- hexagonal GdSH (P-6m2): HSE06 calculated band gap 1.99 eV
- monoclinic ZrSc4O (C2/c), +4.5% uniaxial strain along [100]: r2SCAN calculated band gap 0.00 eV